Calculated properties

[rVV10] Ti4CrN4 (space group I4/m) (remark: doubtful: it includes the strain energy of another functional's geometry): formation energy = -1.46 eV per atom